Relaxed structures from a DFT study of Cu substituting for Si at the coincidence interface of tetragonal MoSi2(110) with Si-terminated 3C-SiC(111)

They can include metastable forms and reference structures, such as a clean host or a free molecule. Learned potentials proposed many of the starting structures, and made any amorphous part.

A periodic cell (C36CuMo24Si83), relaxed in r2SCAN with the first 30 atoms held:
144
Lattice="9.0347 0 0 4.4959 7.8367 0 -0.4958 0.0552 24.0466" pbc="T T T"
Si 1.462 2.623 20.817
Si 4.448 2.596 20.824
Si 2.939 5.212 20.77
Si 4.48 7.847 20.835
Si 7.48 7.832 20.814
Si 10.461 7.825 20.773
Si 7.458 2.603 20.939
Si 5.952 5.205 20.933
Si 8.965 5.215 20.911
C 11.989 6.964 21.324
C 2.941 1.724 21.387
C 5.919 1.68 21.503
C 4.384 4.33 21.497
C 7.455 4.339 21.492
C 10.521 4.354 21.494
C 8.992 6.992 21.493
C 9.02 1.738 21.565
C 5.98 6.989 21.563
Si 11.907 6.914 23.203
Si 2.877 1.684 23.277
Si 9.576 2.962 23.502
Mo 2.838 4.301 23.549
Si 7.32 6.858 23.499
Mo 5.127 0.347 23.55
Mo 0.604 0.367 23.583
Si 7.329 1.659 23.645
Si 5.136 2.99 23.623
Si 5.071 5.556 23.643
Mo 7.377 4.29 23.733
Si 9.638 5.598 23.667
Si 2.192 0.954 1.709
Si 2.22 3.574 1.738
Si 4.469 7.505 1.711
Si 8.973 7.512 1.737
Si 6.71 0.934 1.774
Mo 4.457 2.266 1.781
Mo 8.982 2.27 1.813
Si 6.725 3.58 1.83
Si 4.422 4.885 1.772
Si 8.974 4.882 1.828
Mo 6.712 6.189 1.813
Mo 11.234 6.191 1.811
Mo 1.067 0.312 4.045
Mo 5.583 0.314 4.045
Si 3.329 1.621 4.017
Si 7.853 1.624 4.038
Si 5.56 2.915 4.03
Si 10.087 2.918 4.038
Mo 3.315 4.228 4.045
Si 5.582 5.546 4.038
Si 10.106 5.548 4.033
Si 7.816 6.839 4.039
Si 12.335 6.84 4.04
Mo 7.835 4.231 4.072
Si 2.17 0.958 6.291
Si 6.693 0.966 6.31
Mo 4.441 2.274 6.277
Mo 8.957 2.274 6.311
Si 2.178 3.585 6.301
Si 6.71 3.591 6.314
Si 4.418 4.88 6.3
Si 8.941 4.883 6.336
Mo 6.687 6.192 6.314
Mo 11.199 6.194 6.293
Si 4.433 7.502 6.297
Si 8.945 7.498 6.301
Mo 5.56 0.334 8.51
Si 3.31 1.618 8.499
Si 5.57 2.95 8.539
Mo 3.277 4.228 8.512
Mo 1.02 0.321 8.564
Si 7.827 1.629 8.595
Si 10.051 2.917 8.628
Mo 7.826 4.228 8.615
Si 5.558 5.56 8.578
Si 10.069 5.558 8.629
Si 12.297 6.832 8.568
Si 7.817 6.844 8.651
Mo 4.431 2.359 10.623
Si 2.276 0.975 10.656
Si 4.401 4.875 10.748
Si 6.549 0.9 10.763
Mo 6.559 6.176 10.823
Mo 11.24 6.156 10.751
Si 4.36 7.488 10.808
Mo 8.975 2.214 10.945
Si 2.192 3.573 10.858
Si 6.652 3.575 10.885
Si 8.921 5.025 10.96
Cu 8.865 7.551 11.042
Si 4.493 2.605 13.131
Si 2.944 5.243 13.18
Si 6.05 5.222 13.222
Si 7.519 7.795 13.227
Si 10.526 7.803 13.203
Si 1.457 2.631 13.25
Si 7.524 2.646 13.265
Si 8.995 5.167 13.307
Si 4.517 7.851 13.289
C 2.978 1.721 13.826
C 6.011 1.73 13.847
C 4.49 4.36 13.816
C 9.016 1.742 13.931
C 10.522 4.345 13.931
C 9.019 6.934 13.883
C 6.009 6.968 13.909
C 12.043 6.977 13.889
C 7.497 4.343 13.984
Si 2.98 1.731 15.734
Si 4.489 4.351 15.736
Si 6.003 1.738 15.756
Si 9.01 1.742 15.826
Si 7.491 4.341 15.831
Si 10.509 4.34 15.798
Si 5.995 6.961 15.805
Si 8.996 6.953 15.783
Si 12.02 6.967 15.789
C 1.49 0.869 16.422
C 4.486 0.866 16.382
C 7.502 0.869 16.428
C 2.989 3.465 16.389
C 5.98 3.472 16.433
C 4.487 6.085 16.414
C 7.493 6.085 16.45
C 10.505 6.088 16.407
C 9 3.478 16.463
Si 1.478 0.869 18.305
Si 4.478 0.865 18.278
Si 7.494 0.866 18.317
Si 2.973 3.47 18.28
Si 5.977 3.474 18.338
Si 4.473 6.087 18.308
Si 7.475 6.076 18.343
Si 10.484 6.085 18.294
Si 8.978 3.477 18.351
C 1.458 2.61 18.938
C 4.47 2.599 18.937
C 2.958 5.21 18.894
C 4.477 7.837 18.941
C 7.473 7.821 18.935
C 10.474 7.828 18.898
C 7.478 2.587 19.004
C 5.956 5.219 18.998
C 8.991 5.221 18.989

A periodic cell (C36CuMo24Si83), relaxed in r2SCAN with the first 30 atoms held:
144
Lattice="9.0347 0 0 4.4959 7.8367 0 -0.4958 0.0552 24.0466" pbc="T T T"
Si 1.462 2.623 20.817
Si 4.448 2.596 20.824
Si 2.939 5.212 20.77
Si 4.48 7.847 20.835
Si 7.48 7.832 20.814
Si 10.461 7.825 20.773
Si 7.458 2.603 20.939
Si 5.952 5.205 20.933
Si 8.965 5.215 20.911
C 11.989 6.964 21.324
C 2.941 1.724 21.387
C 5.919 1.68 21.503
C 4.384 4.33 21.497
C 7.455 4.339 21.492
C 10.521 4.354 21.494
C 8.992 6.992 21.493
C 9.02 1.738 21.565
C 5.98 6.989 21.563
Si 11.907 6.914 23.203
Si 2.877 1.684 23.277
Si 9.576 2.962 23.502
Mo 2.838 4.301 23.549
Si 7.32 6.858 23.499
Mo 5.127 0.347 23.55
Mo 0.604 0.367 23.583
Si 7.329 1.659 23.645
Si 5.136 2.99 23.623
Si 5.071 5.556 23.643
Mo 7.377 4.29 23.733
Si 9.638 5.598 23.667
Si 2.208 0.956 1.708
Si 2.235 3.575 1.74
Si 4.484 7.507 1.713
Si 8.989 7.514 1.738
Si 6.726 0.935 1.774
Mo 4.472 2.268 1.781
Mo 8.997 2.272 1.812
Si 6.738 3.58 1.832
Si 4.437 4.886 1.773
Si 8.989 4.884 1.827
Mo 6.728 6.19 1.811
Mo 11.25 6.193 1.807
Mo 1.096 0.316 4.041
Mo 5.613 0.317 4.04
Si 3.358 1.625 4.022
Si 7.881 1.627 4.039
Si 5.59 2.918 4.033
Si 10.117 2.922 4.039
Mo 3.344 4.231 4.043
Si 5.608 5.546 4.035
Si 10.136 5.55 4.034
Si 7.846 6.841 4.035
Si 12.367 6.843 4.038
Mo 7.863 4.234 4.068
Si 2.207 0.964 6.288
Si 6.739 0.973 6.304
Mo 4.482 2.276 6.281
Mo 8.999 2.277 6.306
Si 2.224 3.589 6.31
Si 6.746 3.591 6.323
Si 4.464 4.881 6.309
Si 8.986 4.885 6.337
Mo 6.727 6.196 6.297
Mo 11.245 6.198 6.285
Si 4.472 7.504 6.301
Si 8.992 7.504 6.293
Mo 1.082 0.315 8.547
Mo 5.625 0.314 8.511
Si 3.345 1.629 8.505
Mo 3.331 4.246 8.523
Si 7.892 1.645 8.599
Si 10.111 2.917 8.637
Si 5.633 2.953 8.597
Mo 7.886 4.25 8.568
Si 10.13 5.543 8.622
Si 5.625 5.553 8.586
Si 12.361 6.839 8.583
Si 7.854 6.854 8.565
Mo 4.441 2.264 10.626
Si 2.281 0.959 10.741
Si 6.684 1.034 10.744
Si 4.594 4.81 10.742
Mo 11.258 6.195 10.764
Mo 6.72 6.282 10.805
Si 4.453 7.461 10.844
Si 9.015 7.529 10.761
Mo 9.093 2.185 10.923
Si 2.267 3.588 10.864
Si 8.928 4.879 10.965
Cu 6.777 3.523 11.057
Si 4.459 2.573 13.134
Si 1.425 2.623 13.245
Si 2.916 5.223 13.197
Si 6.004 5.25 13.219
Si 7.41 7.74 13.205
Si 10.481 7.787 13.206
Si 7.48 2.638 13.258
Si 8.967 5.18 13.297
Si 4.463 7.841 13.323
C 2.935 1.692 13.812
C 4.459 4.34 13.817
C 5.98 1.709 13.854
C 8.97 1.745 13.928
C 10.483 4.338 13.934
C 8.961 6.943 13.868
C 11.99 6.959 13.906
C 7.461 4.348 13.962
C 5.93 6.958 13.975
Si 2.948 1.716 15.726
Si 4.459 4.341 15.736
Si 5.973 1.725 15.758
Si 8.978 1.74 15.825
Si 7.457 4.34 15.821
Si 10.477 4.335 15.797
Si 5.947 6.956 15.832
Si 8.959 6.951 15.772
Si 11.984 6.955 15.802
C 1.457 0.869 16.431
C 4.456 0.86 16.384
C 7.475 0.861 16.433
C 2.958 3.454 16.385
C 5.954 3.464 16.43
C 4.448 6.07 16.434
C 10.466 6.082 16.41
C 8.967 3.477 16.46
C 7.461 6.081 16.451
Si 1.46 0.868 18.308
Si 4.46 0.86 18.277
Si 7.478 0.862 18.319
Si 2.954 3.465 18.277
Si 5.96 3.47 18.334
Si 8.959 3.476 18.35
Si 4.451 6.08 18.316
Si 7.458 6.072 18.343
Si 10.463 6.08 18.295
C 1.441 2.609 18.941
C 4.455 2.596 18.937
C 2.938 5.204 18.899
C 4.462 7.833 18.946
C 7.457 7.818 18.938
C 10.459 7.824 18.901
C 7.463 2.584 19.006
C 5.94 5.215 19.001
C 8.974 5.218 18.993

A periodic cell (C36CuMo24Si83), relaxed in r2SCAN with the first 30 atoms held:
144
Lattice="9.0347 0 0 4.4959 7.8367 0 -0.4958 0.0552 24.0466" pbc="T T T"
Si 1.462 2.623 20.817
Si 4.448 2.596 20.824
Si 2.939 5.212 20.77
Si 4.48 7.847 20.835
Si 7.48 7.832 20.814
Si 10.461 7.825 20.773
Si 7.458 2.603 20.939
Si 5.952 5.205 20.933
Si 8.965 5.215 20.911
C 11.989 6.964 21.324
C 2.941 1.724 21.387
C 5.919 1.68 21.503
C 4.384 4.33 21.497
C 7.455 4.339 21.492
C 10.521 4.354 21.494
C 8.992 6.992 21.493
C 9.02 1.738 21.565
C 5.98 6.989 21.563
Si 11.907 6.914 23.203
Si 2.877 1.684 23.277
Si 9.576 2.962 23.502
Mo 2.838 4.301 23.549
Si 7.32 6.858 23.499
Mo 5.127 0.347 23.55
Mo 0.604 0.367 23.583
Si 7.329 1.659 23.645
Si 5.136 2.99 23.623
Si 5.071 5.556 23.643
Mo 7.377 4.29 23.733
Si 9.638 5.598 23.667
Si 2.213 0.943 1.709
Si 2.242 3.563 1.74
Si 4.49 7.495 1.713
Si 8.995 7.5 1.737
Si 6.732 0.922 1.772
Mo 4.478 2.256 1.783
Mo 9.004 2.26 1.812
Si 6.745 3.567 1.831
Si 4.444 4.872 1.773
Si 8.995 4.871 1.827
Mo 6.733 6.178 1.814
Mo 11.257 6.18 1.81
Mo 1.109 0.291 4.047
Mo 5.626 0.292 4.042
Si 3.37 1.601 4.019
Si 7.897 1.603 4.034
Si 5.601 2.894 4.032
Si 10.131 2.898 4.039
Mo 3.357 4.207 4.05
Si 5.621 5.523 4.038
Si 10.151 5.526 4.032
Si 7.856 6.816 4.04
Si 12.381 6.818 4.041
Mo 7.876 4.209 4.07
Si 2.227 0.926 6.292
Si 6.76 0.934 6.289
Mo 4.498 2.241 6.281
Mo 9.017 2.242 6.308
Si 2.243 3.553 6.321
Si 6.763 3.559 6.318
Si 4.483 4.849 6.315
Si 9.002 4.848 6.319
Mo 6.745 6.158 6.31
Mo 11.265 6.16 6.293
Si 4.495 7.466 6.316
Si 9.011 7.469 6.287
Mo 5.65 0.277 8.496
Si 3.368 1.572 8.515
Si 5.626 2.906 8.549
Mo 3.358 4.181 8.533
Mo 1.106 0.276 8.573
Si 7.914 1.584 8.575
Si 10.135 2.869 8.633
Mo 7.911 4.179 8.598
Si 10.159 5.506 8.592
Si 7.873 6.793 8.557
Si 12.397 6.78 8.6
Si 5.625 5.497 8.665
Mo 4.513 2.183 10.623
Si 6.727 0.916 10.739
Mo 11.222 6.195 10.742
Si 9.023 7.486 10.718
Si 2.303 0.912 10.779
Si 6.688 3.53 10.814
Si 2.345 3.559 10.843
Mo 6.832 6.197 10.807
Mo 9.041 2.193 10.925
Si 9.056 4.855 10.901
Si 4.504 7.364 10.871
Cu 4.499 4.859 11.146
Si 4.444 2.577 13.132
Si 1.395 2.64 13.25
Si 2.894 5.26 13.192
Si 5.976 5.28 13.223
Si 7.379 7.791 13.203
Si 10.481 7.808 13.184
Si -0.053 0.05 13.329
Si 7.497 2.654 13.269
Si 8.933 5.214 13.263
C 2.915 1.727 13.826
C 5.98 1.734 13.835
C 4.438 4.353 13.816
C 8.941 6.979 13.831
C 7.44 4.37 13.944
C 10.453 4.368 13.915
C 11.977 6.988 13.914
C 8.964 1.772 13.982
C 5.911 6.985 13.968
Si 2.934 1.738 15.732
Si 4.447 4.356 15.74
Si 5.971 1.743 15.753
Si 8.969 1.759 15.849
Si 7.449 4.358 15.812
Si 10.459 4.355 15.788
Si 5.935 6.975 15.829
Si 8.948 6.974 15.755
Si 11.973 6.976 15.802
C 1.451 0.883 16.44
C 4.449 0.879 16.374
C 7.464 0.878 16.443
C 2.942 3.476 16.382
C 5.946 3.481 16.424
C 4.437 6.087 16.431
C 7.453 6.099 16.439
C 10.452 6.101 16.401
C 8.956 3.5 16.467
Si 1.456 0.876 18.312
Si 4.456 0.87 18.273
Si 7.471 0.872 18.324
Si 2.946 3.477 18.276
Si 5.956 3.48 18.333
Si 4.444 6.09 18.315
Si 7.454 6.082 18.338
Si 10.455 6.091 18.291
Si 8.952 3.49 18.353
C 1.435 2.618 18.941
C 4.449 2.605 18.932
C 2.931 5.215 18.896
C 4.457 7.841 18.946
C 7.455 7.826 18.936
C 10.452 7.833 18.901
C 7.457 2.594 19.007
C 5.936 5.224 18.997
C 8.968 5.229 18.993

A periodic cell (C36CuMo24Si83), relaxed in r2SCAN with the first 30 atoms held:
144
Lattice="9.0347 0 0 4.4959 7.8367 0 -0.4958 0.0552 24.0466" pbc="T T T"
Si 1.462 2.623 20.817
Si 4.448 2.596 20.824
Si 2.939 5.212 20.77
Si 4.48 7.847 20.835
Si 7.48 7.832 20.814
Si 10.461 7.825 20.773
Si 7.458 2.603 20.939
Si 5.952 5.205 20.933
Si 8.965 5.215 20.911
C 11.989 6.964 21.324
C 2.941 1.724 21.387
C 5.919 1.68 21.503
C 4.384 4.33 21.497
C 7.455 4.339 21.492
C 10.521 4.354 21.494
C 8.992 6.992 21.493
C 9.02 1.738 21.565
C 5.98 6.989 21.563
Si 11.907 6.914 23.203
Si 2.877 1.684 23.277
Si 9.576 2.962 23.502
Mo 2.838 4.301 23.549
Si 7.32 6.858 23.499
Mo 5.127 0.347 23.55
Mo 0.604 0.367 23.583
Si 7.329 1.659 23.645
Si 5.136 2.99 23.623
Si 5.071 5.556 23.643
Mo 7.377 4.29 23.733
Si 9.638 5.598 23.667
Si 2.202 0.955 1.708
Si 2.23 3.574 1.739
Si 4.479 7.506 1.714
Si 8.984 7.513 1.738
Si 6.721 0.934 1.774
Mo 4.467 2.267 1.782
Mo 8.993 2.271 1.813
Si 6.734 3.58 1.832
Si 4.431 4.884 1.773
Si 8.984 4.883 1.827
Mo 6.723 6.189 1.812
Mo 11.244 6.192 1.81
Mo 1.086 0.314 4.045
Mo 5.603 0.314 4.042
Si 3.347 1.623 4.019
Si 7.875 1.626 4.04
Si 5.579 2.916 4.032
Si 10.107 2.92 4.041
Mo 3.333 4.229 4.046
Si 5.599 5.546 4.035
Si 10.127 5.548 4.035
Si 7.836 6.84 4.036
Si 12.356 6.84 4.041
Mo 7.854 4.232 4.071
Si 2.195 0.965 6.296
Si 6.724 0.967 6.297
Mo 4.468 2.275 6.279
Mo 8.985 2.276 6.315
Si 2.204 3.584 6.312
Si 6.737 3.591 6.313
Si 4.45 4.881 6.31
Si 8.973 4.882 6.337
Mo 6.714 6.194 6.303
Mo 11.23 6.194 6.295
Si 4.46 7.503 6.303
Si 8.977 7.502 6.292
Mo 5.598 0.326 8.505
Si 3.315 1.64 8.517
Si 5.611 2.937 8.536
Mo 3.331 4.232 8.509
Mo 1.069 0.301 8.562
Si 7.883 1.632 8.594
Mo 7.856 4.245 8.602
Si 5.589 5.547 8.59
Si 10.125 5.534 8.636
Si 7.835 6.844 8.568
Si 12.342 6.843 8.582
Si 10.095 2.924 8.69
Mo 4.488 2.282 10.615
Si 2.255 0.998 10.727
Si 6.669 0.982 10.755
Si 4.356 4.849 10.761
Mo 6.701 6.213 10.807
Mo 11.224 6.279 10.762
Si 8.966 7.542 10.753
Mo 8.915 2.187 10.925
Si 6.678 3.59 10.872
Si 4.458 7.444 10.87
Si 9.038 4.881 10.971
Cu 2.171 3.569 11.05
Si 4.474 2.576 13.13
Si 1.465 2.643 13.24
Si 2.923 5.228 13.191
Si 6.018 5.256 13.227
Si 7.412 7.753 13.21
Si 10.494 7.779 13.197
Si 7.495 2.655 13.258
Si 8.963 5.185 13.306
Si 4.466 7.843 13.313
C 2.955 1.698 13.825
C 5.998 1.713 13.834
C 4.473 4.344 13.815
C 9 1.758 13.9
C 10.487 4.351 13.938
C 8.965 6.95 13.865
C 11.998 6.962 13.91
C 7.467 4.353 13.975
C 5.935 6.964 13.977
Si 2.962 1.721 15.73
Si 4.47 4.345 15.737
Si 5.987 1.73 15.751
Si 8.994 1.748 15.812
Si 7.469 4.345 15.826
Si 10.486 4.341 15.802
Si 5.954 6.959 15.832
Si 8.966 6.956 15.772
Si 11.992 6.958 15.801
C 1.467 0.873 16.428
C 4.47 0.865 16.383
C 7.489 0.868 16.423
C 2.967 3.46 16.385
C 5.964 3.466 16.429
C 4.455 6.074 16.435
C 10.473 6.088 16.411
C 8.977 3.479 16.462
C 7.468 6.086 16.453
Si 1.465 0.871 18.306
Si 4.468 0.863 18.276
Si 7.486 0.866 18.315
Si 2.96 3.468 18.278
Si 5.966 3.472 18.335
Si 4.455 6.082 18.316
Si 7.463 6.075 18.344
Si 10.467 6.083 18.295
Si 8.965 3.477 18.35
C 1.446 2.611 18.941
C 4.459 2.598 18.937
C 2.942 5.207 18.899
C 4.467 7.835 18.944
C 7.463 7.821 18.936
C 10.466 7.828 18.899
C 7.468 2.586 19.005
C 5.945 5.217 19.001
C 8.978 5.22 18.993

A periodic cell (C36CuMo24Si83), relaxed in r2SCAN with the first 30 atoms held:
144
Lattice="9.0347 0 0 4.4959 7.8367 0 -0.4958 0.0552 24.0466" pbc="T T T"
Si 1.462 2.623 20.817
Si 4.448 2.596 20.824
Si 2.939 5.212 20.77
Si 4.48 7.847 20.835
Si 7.48 7.832 20.814
Si 10.461 7.825 20.773
Si 7.458 2.603 20.939
Si 5.952 5.205 20.933
Si 8.965 5.215 20.911
C 11.989 6.964 21.324
C 2.941 1.724 21.387
C 5.919 1.68 21.503
C 4.384 4.33 21.497
C 7.455 4.339 21.492
C 10.521 4.354 21.494
C 8.992 6.992 21.493
C 9.02 1.738 21.565
C 5.98 6.989 21.563
Si 11.907 6.914 23.203
Si 2.877 1.684 23.277
Si 9.576 2.962 23.502
Mo 2.838 4.301 23.549
Si 7.32 6.858 23.499
Mo 5.127 0.347 23.55
Mo 0.604 0.367 23.583
Si 7.329 1.659 23.645
Si 5.136 2.99 23.623
Si 5.071 5.556 23.643
Mo 7.377 4.29 23.733
Si 9.638 5.598 23.667
Si 2.203 0.948 1.709
Si 2.23 3.566 1.738
Si 4.479 7.498 1.713
Si 8.984 7.505 1.737
Si 6.721 0.926 1.773
Mo 4.466 2.259 1.78
Mo 8.993 2.263 1.811
Si 6.733 3.571 1.83
Si 4.432 4.877 1.772
Si 8.984 4.875 1.827
Mo 6.723 6.182 1.811
Mo 11.245 6.184 1.808
Mo 1.088 0.298 4.042
Mo 5.604 0.3 4.039
Si 3.349 1.608 4.019
Si 7.874 1.609 4.035
Si 5.578 2.899 4.036
Si 10.109 2.903 4.04
Mo 3.334 4.213 4.042
Si 5.599 5.531 4.032
Si 10.127 5.533 4.03
Si 7.837 6.827 4.035
Si 12.359 6.826 4.042
Mo 7.854 4.216 4.065
Si 2.202 0.942 6.299
Si 6.725 0.945 6.295
Mo 4.467 2.252 6.284
Mo 8.986 2.253 6.303
Si 2.209 3.559 6.311
Si 6.737 3.568 6.311
Si 4.446 4.858 6.298
Si 8.973 4.86 6.322
Mo 6.715 6.17 6.295
Mo 11.23 6.173 6.285
Si 4.462 7.48 6.314
Si 8.975 7.484 6.297
Mo 1.064 0.275 8.53
Mo 5.607 0.289 8.513
Si 5.602 2.91 8.532
Mo 3.307 4.215 8.524
Si 3.299 1.588 8.595
Si 7.88 1.604 8.593
Si 10.081 2.873 8.637
Mo 7.86 4.208 8.578
Si 5.591 5.512 8.574
Si 10.111 5.521 8.604
Si 7.815 6.82 8.564
Si 12.35 6.819 8.586
Mo 4.512 2.31 10.637
Si 8.888 7.539 10.695
Si 6.66 0.926 10.759
Si 2.234 3.475 10.821
Si 4.433 4.855 10.761
Mo 6.677 6.091 10.787
Mo 11.229 6.181 10.758
Mo 8.934 2.236 10.937
Si 6.693 3.543 10.862
Si 8.981 4.898 10.942
Si 4.514 7.49 10.851
Cu 2.274 0.897 10.986
Si 4.481 2.616 13.14
Si 2.927 5.251 13.192
Si 6.026 5.273 13.221
Si 7.424 7.8 13.21
Si 10.501 7.816 13.205
Si 1.431 2.635 13.253
Si 7.521 2.66 13.27
Si 8.966 5.195 13.286
Si 4.48 7.86 13.317
C 2.958 1.737 13.83
C 6.003 1.74 13.845
C 4.475 4.375 13.819
C 8.971 6.97 13.841
C 10.492 4.359 13.917
C 12.004 6.983 13.904
C 8.996 1.755 13.955
C 7.476 4.365 13.971
C 5.956 6.982 13.972
Si 2.963 1.74 15.737
Si 4.472 4.362 15.738
Si 5.99 1.744 15.758
Si 8.995 1.752 15.838
Si 10.487 4.35 15.791
Si 7.474 4.355 15.823
Si 5.965 6.972 15.83
Si 8.969 6.969 15.761
Si 11.996 6.973 15.799
C 1.474 0.882 16.438
C 4.471 0.875 16.38
C 7.486 0.876 16.437
C 2.969 3.476 16.387
C 5.966 3.481 16.43
C 4.46 6.09 16.432
C 7.476 6.096 16.45
C 10.475 6.098 16.4
C 8.981 3.491 16.465
Si 1.468 0.876 18.311
Si 4.468 0.869 18.276
Si 7.484 0.871 18.321
Si 2.96 3.476 18.279
Si 5.967 3.48 18.335
Si 4.458 6.091 18.315
Si 7.466 6.081 18.342
Si 10.468 6.09 18.291
Si 8.967 3.485 18.352
C 1.448 2.617 18.942
C 4.46 2.604 18.936
C 2.943 5.215 18.897
C 4.468 7.842 18.947
C 7.465 7.825 18.938
C 10.465 7.832 18.9
C 7.468 2.592 19.006
C 5.947 5.224 19
C 8.98 5.226 18.993

A periodic cell (C36CuMo24Si83), relaxed in r2SCAN with the first 30 atoms held:
144
Lattice="9.0347 0 0 4.4959 7.8367 0 -0.4958 0.0552 24.0466" pbc="T T T"
Si 1.462 2.623 20.817
Si 4.448 2.596 20.824
Si 2.939 5.212 20.77
Si 4.48 7.847 20.835
Si 7.48 7.832 20.814
Si 10.461 7.825 20.773
Si 7.458 2.603 20.939
Si 5.952 5.205 20.933
Si 8.965 5.215 20.911
C 11.989 6.964 21.324
C 2.941 1.724 21.387
C 5.919 1.68 21.503
C 4.384 4.33 21.497
C 7.455 4.339 21.492
C 10.521 4.354 21.494
C 8.992 6.992 21.493
C 9.02 1.738 21.565
C 5.98 6.989 21.563
Si 11.907 6.914 23.203
Si 2.877 1.684 23.277
Si 9.576 2.962 23.502
Mo 2.838 4.301 23.549
Si 7.32 6.858 23.499
Mo 5.127 0.347 23.55
Mo 0.604 0.367 23.583
Si 7.329 1.659 23.645
Si 5.136 2.99 23.623
Si 5.071 5.556 23.643
Mo 7.377 4.29 23.733
Si 9.638 5.598 23.667
Si 2.209 0.951 1.708
Si 2.237 3.57 1.738
Si 4.486 7.502 1.713
Si 8.991 7.508 1.737
Si 6.729 0.93 1.772
Mo 4.474 2.263 1.78
Mo 8.999 2.268 1.811
Si 6.74 3.575 1.83
Si 4.439 4.88 1.772
Si 8.991 4.879 1.826
Mo 6.729 6.186 1.81
Mo 11.253 6.188 1.807
Mo 1.101 0.306 4.043
Mo 5.617 0.307 4.038
Si 3.362 1.615 4.016
Si 7.888 1.617 4.036
Si 5.594 2.908 4.03
Si 10.119 2.911 4.042
Mo 3.347 4.221 4.041
Si 5.612 5.538 4.032
Si 10.141 5.541 4.031
Si 7.85 6.833 4.033
Si 12.371 6.834 4.039
Mo 7.867 4.225 4.067
Si 2.214 0.951 6.288
Si 6.751 0.956 6.294
Mo 4.486 2.263 6.273
Mo 9.005 2.264 6.313
Si 2.23 3.574 6.306
Si 6.757 3.575 6.319
Si 4.467 4.869 6.299
Si 8.993 4.868 6.317
Mo 6.732 6.18 6.3
Mo 11.251 6.181 6.287
Si 4.479 7.492 6.312
Si 8.996 7.491 6.293
Mo 5.614 0.301 8.47
Si 3.355 1.61 8.513
Si 5.635 2.901 8.542
Mo 3.349 4.216 8.513
Mo 1.093 0.294 8.571
Si 7.868 1.602 8.649
Si 10.112 2.893 8.629
Mo 7.889 4.221 8.601
Si 5.621 5.534 8.575
Si 10.146 5.526 8.603
Si 7.869 6.831 8.559
Si 12.357 6.838 8.599
Mo 4.474 2.31 10.631
Si 9.107 7.549 10.722
Si 2.307 0.929 10.761
Si 6.745 3.503 10.824
Si 4.508 4.86 10.755
Mo 11.292 6.097 10.759
Mo 6.737 6.206 10.799
Si 4.446 7.478 10.849
Cu 6.737 0.877 10.944
Mo 9.089 2.23 10.94
Si 2.279 3.548 10.856
Si 9.004 4.912 10.963
Si 4.44 2.6 13.139
Si 2.91 5.242 13.199
Si 6.01 5.269 13.218
Si 7.401 7.75 13.207
Si 10.483 7.808 13.197
Si 1.414 2.627 13.252
Si 7.479 2.65 13.265
Si 8.971 5.182 13.299
Si 4.452 7.85 13.333
C 2.929 1.702 13.815
C 5.968 1.736 13.844
C 4.458 4.361 13.813
C 8.962 1.753 13.939
C 10.484 4.342 13.939
C 8.959 6.952 13.858
C 11.981 6.973 13.919
C 7.46 4.357 13.958
C 5.924 6.97 13.979
Si 2.944 1.724 15.728
Si 4.458 4.354 15.737
Si 5.968 1.739 15.758
Si 8.972 1.748 15.833
Si 7.459 4.348 15.82
Si 10.476 4.34 15.8
Si 5.942 6.964 15.834
Si 8.955 6.957 15.765
Si 11.977 6.963 15.805
C 1.453 0.876 16.433
C 4.454 0.866 16.38
C 7.467 0.871 16.435
C 2.958 3.462 16.385
C 5.952 3.475 16.429
C 4.443 6.08 16.437
C 7.458 6.088 16.449
C 10.461 6.088 16.411
C 8.966 3.484 16.465
Si 1.458 0.873 18.309
Si 4.459 0.864 18.275
Si 7.475 0.868 18.32
Si 2.954 3.469 18.278
Si 5.96 3.476 18.335
Si 4.448 6.085 18.317
Si 7.456 6.076 18.342
Si 10.46 6.084 18.295
Si 8.958 3.481 18.352
C 1.44 2.613 18.941
C 4.454 2.599 18.936
C 2.936 5.208 18.899
C 4.459 7.838 18.945
C 7.456 7.822 18.936
C 10.457 7.828 18.901
C 7.461 2.589 19.007
C 5.939 5.22 19.001
C 8.972 5.222 18.994
